First-principles data

Calculations on the conversion of adsorbed Ti(N(CH3)2)2Cl2 and AlH2 species into adsorbed Ti(N(CH3)2)2Cl and AlH2Cl species on γ-TiAl(110) with Al termination with rev-vdW-DF2 (remark: this method missed its lab check) yield a barrier height from the separately adsorbed reactants of 0.55 eV. With optB88-vdW//rev-vdW-DF2, we obtain for WOF4* + H* → WOF3* + HF* on W(110) (remark: the same calculation in rev-vdW-DF2 missed its lab check; the saddle is only one stage's, and another may be higher; a lower path, on which other bonds change too, may exist; DFT didn't follow the whole path) a barrier height from the separately adsorbed reactants of 2.11 eV. With rev-vdW-DF2, we obtain for CH3C(CH)O* + O* → CH3C(C)O* + OH* on Ni(111) (remark: this method missed its lab check) a barrier height from the separately adsorbed reactants of 1.28 eV. Calculations on the reaction Ti(N(CH3)2)2* + H* → Ti(N(CH3)2)* + HN(CH3)2* on Al-terminated Al3Ti(110) with rev-vdW-DF2 (remark: this method missed its lab check; the saddle is only one stage's, and another may be higher; DFT didn't follow the whole path) yield a barrier height from the separately adsorbed reactants of 1.44 eV. Calculations on the reaction Ru(EtCp)* + O* → Ru(cyclo[C(CH2CH2)CHCHCHCH])* + OH* on Ru(10-11) with r2SCAN+rVV10//rev-vdW-DF2 (remark: the same calculation in rev-vdW-DF2 missed its lab check) yield a barrier height from the separately adsorbed reactants of 1.53 eV. Calculations on the reaction H2O* + O* → 2 OH* on N/Ti-terminated TiN(100) with r2SCAN+rVV10//rev-vdW-DF2 (remark: the same calculation in rev-vdW-DF2 missed its lab check; a lower minimum lies just before the saddle; the top lies below the separated reactants or products) yield a barrier height from the separately adsorbed reactants of -0.65 eV. Calculations on *H2O + *O → 2 *OH over CoSi2(110) (Co/Si-terminated) with RPBE//rev-vdW-DF2 yield a barrier height from the separately adsorbed reactants of 0.35 eV. Calculations on the reaction Mo((CH3)3CN)2(N(CH3)2)2(NH2)* + H* → Mo((CH3)3CN)2(N(CH3)2)(NH2)* + HN(CH3)2* on Mo/N-terminated β-Mo2N(001) with r2SCAN+rVV10//rev-vdW-DF2 (remark: the same calculation in rev-vdW-DF2 missed its lab check) yield a barrier height from the separately adsorbed reactants of 1.37 eV. With rev-vdW-DF2, we obtain for the reaction CH* + O* → OH* + C* on Cu(111) (remark: this method missed its lab check) a barrier height from the separately adsorbed reactants of 1.70 eV. With rev-vdW-DF2, we obtain for MoCl4* + B* → MoCl3* + BCl* on Mo(110) (remark: this method missed its lab check; further bonds break past the saddle) a barrier height from the separately adsorbed reactants of 0.99 eV. Calculations on the reaction Co(tmeda)Cl2* + Al* → Co(tmeda)Cl* + AlCl* on Al/Co-terminated CoAl(110) (tmeda: tetramethylethylenediamine) with rev-vdW-DF2 (remark: this method missed its lab check; the path may rise further; only an estimate, as no saddle converged; further bonds break past the saddle) yield a barrier height from the separately adsorbed reactants of 0.71 eV. With RPBE//rev-vdW-DF2, we obtain for the reaction acac* + N2H4* → Hacac* + NH2NH* on Ir(211) (Hacac: acetylacetone (enol), acac: acetylacetonate) a barrier height from the separately adsorbed reactants of 0.95 eV. With rev-vdW-DF2, we obtain for the reaction CH2NC* + O* → CHNC* + OH* on Co(0001) (remark: this method missed its lab check) a barrier height from the separately adsorbed reactants of 1.28 eV. Calculations on the surface reaction Ru(C2H5)Cl(CO)3* + H* → RuCl(CO)3* + C2H6* on the Al-terminated RuAl(100) surface with r2SCAN+rVV10//rev-vdW-DF2 (remark: the same calculation in rev-vdW-DF2 missed its lab check; a much lower path may exist) yield a barrier height from the separately adsorbed reactants of 1.64 eV. Calculations on the reaction hfac* + H2O2* → Hhfac* + OOH* on Rh(111) (Hhfac: hexafluoroacetylacetone (enol), hfac: hexafluoroacetylacetonate) with RPBE//rev-vdW-DF2 (remark: a lower minimum lies just before the saddle) yield a barrier height from the separately adsorbed reactants of 0.40 eV. With rev-vdW-DF2, we obtain for the surface reaction MoOCl4* + H* → MoOCl3* + HCl* on the Si-terminated Mo5Si3(110) surface (remark: this method missed its lab check) a barrier height from the separately adsorbed reactants of 2.08 eV. Calculations on *Ta(CH3)3Cl2 + *Al(CH3)2Cl → *Ta(CH3)3Cl + *Al(CH3)2Cl2 on Al-terminated Al3Ta(110) with r2SCAN+rVV10//rev-vdW-DF2 (remark: the same calculation in rev-vdW-DF2 missed its lab check; an adsorbed state has a lower form, perhaps behind a barrier; only an estimate, as no saddle converged; further bonds break past the saddle) yield a barrier height from the separately adsorbed reactants of 1.10 eV. Calculations on the reaction TiCp2* + H* → Ti(Cp)* + CpH* on Si-terminated C54-TiSi2(111) with optB88-vdW//rev-vdW-DF2 (remark: the same calculation in rev-vdW-DF2 missed its lab check; the saddle is only one stage's, and another may be higher; DFT didn't follow the whole path) yield a barrier height from the separately adsorbed reactants of 1.43 eV. With RPBE//rev-vdW-DF2, we obtain for the Langmuir–Hinshelwood reaction of Ta(CH3)3Cl2* with H* yielding Ta(CH3)2Cl2* and CH4* on N-terminated epsilon-TaN(10-11) (remark: a lower path, on which other bonds change too, may exist; a much lower path may exist) a barrier height from the separately adsorbed reactants of 1.71 eV. Calculations on the reaction Si2H6* + Cl* → SiH3SiH2* + HCl* on Si-terminated ZrSi2(021) (axes c < a < b) with optB88-vdW//rev-vdW-DF2 (remark: the same calculation in rev-vdW-DF2 missed its lab check; a pose with a barely broken bond is lower) yield a barrier height from the separately adsorbed reactants of 1.68 eV.